We ran DFT (r2SCAN) on NbNiB (Pnma) and found that its ΔEf is -0.6 eV/atom.
We ran r2SCAN+rVV10 on Pb3TeI4 (P-3m1) and found that its ΔEf is -0.7 eV/atom.